Rh7Co2 [P-31m] / r2SCAN+rVV10 (remark: not the ground state) / density of states N(E) averaged over approximately E$_{F}$ ± 0.2 eV: 1.215 states/eV per atom / spin polarization near the Fermi level: -4.63 % / largest local spin magnetic moment μ$_{spin}$: 2.236 Bohr magnetons
double perovskite Ca$_{2}$ScSbO$_{6}$ / GGA-PBEsol / V/N: 12.1 Å³ per atom
(010) Ga$_{2}$Ti$_{2}$O$_{7}$ surface [P2$_{1}$/c], 14.7-Å-thick slab / r2SCAN+D3(BJ)-ATM / EA: 4.13 eV
YZrZn [Cmcm], Ar$_\text{i}^{×}$, 36-atom supercell, referenced to the pure elements / PET-OMat-S (machine-learned potential) / E$_{f}$: 2.94 eV
MgIr$_{2}$Sn$_{2}$ [P-3m1] / r²SCAN / V/N: 18.8 Å³ per atom
HfWTi$_{2}$O$_{8}$ [C2], Hf$_\text{i}^{×}$, 36 atoms per supercell / r²SCAN / density of states N(E) averaged over approximately E$_{F}$ ± 0.4 eV: 0.239 states/eV per atom / spin polarization near the Fermi level: 56.27 % / net spin magnetization integrated over the cell: 3.976 Bohr magnetons / largest local spin magnetic moment μ$_{spin}$: 0.588 Bohr magnetons
YNi$_{4}$GaAl$_{2}$ [R-3m], Ga$_\text{Ni}^{×}$ (13-fold site), 32 atoms per supercell / HISS (remark: doubtful: the average over energy may be far from the value at the Fermi level itself, and can even change the other way) / density of states N(E) averaged over approximately E$_{F}$ ± 0.4 eV: 0.344 states/eV per atom
CoNiCu$_{6}$ [P3m1] / GGA-PBEsol / theoretical band gap: 0.00 eV